## HfPtTe4 in C2/m
LDA results
remark: doubtful: the cell and its end members may not have kept one structure
energy of mixing ΔE_mix (reference states: PtTe2 and HfTe2, both in space group P-3m1): 122.8 meV atom⁻¹